DFT results

Q: What does r2SCAN+rVV10 give for Rb2TeO2F4 (No. 139)?
A: The shear modulus μ is 8 GPa and the Young's modulus is 21 GPa.

Q: What does DFT-r2SCAN give for PbTa2S4 (Pmc21)?
A: The shear modulus μ is 41 GPa and the Young's modulus is 104 GPa.

Q: What does DFT-PBEsol give for CoSe (No. 160)?
A: The shear modulus μ is 70 GPa and the Young's modulus is 178 GPa.

Task: estimate the DFT-r2SCAN result for CoNi2 (No. 164).
Answer: shear modulus μ 104 GPa and Young's modulus 270 GPa